Simulation summary

amorphous MoO3 with 4.1 OH per nm² (a model of molybdenum's native oxide), reaction Ru(tmm)(CO)3 → Ru(tmm)(CO)2* + CO (Ru(tmm)(CO)3 = tricarbonyl(trimethylenemethane)ruthenium), 1.46 nm² cell by optB88-vdW//r²SCAN+rVV10 (remark: not checked against measurements; may be too low, as electrons probably enter the slab's coarsely sampled conduction band; one patch of a glass that a learned potential made) => adsorbed-product state energy with respect to the isolated reactants 0.51 eV, reaction energy including product desorption, relative to the separated reactants 0.74 eV, overall reaction energy, separated reactants to separated products (annealed surface) 0.59 eV, desorption energy of the gaseous by-product 0.23 eV
elementary step SiH₃CH₃* + * → CH₃* + SiH₃* on Cu(111) by RPBE//rev-vdW-DF2 (remark: not checked against measurements) => energy of reaction with all species adsorbed separately 0.59 eV
reaction Al(C2H5)(hfac)* → Al(hfac)* + C2H5* on Al-terminated θ-CuAl2(001), hfac: hexafluoroacetylacetonate by r²SCAN+rVV10//rev-vdW-DF2 (remark: this method puts whole depositions too far uphill) => energy of reaction with all species adsorbed separately 0.87 eV
reaction PF₃* → PF₂* + F* on Ru/Si-terminated CsCl-type RuSi(110) by optB88-vdW//rev-vdW-DF2 (remark: not checked against measurements) => energy of reaction with all species adsorbed separately -0.08 eV